Simulation summary

* GaAlSb2 (C2/m), -2% biaxial strain in the (001) plane: revPBE (remark: doubtful: the k-mesh, or the interpolation on it, may be too coarse) average DOS within approximately ±0.2 eV of the Fermi level 0.346 states/eV per atom, average vF 9.924 10⁵ m/s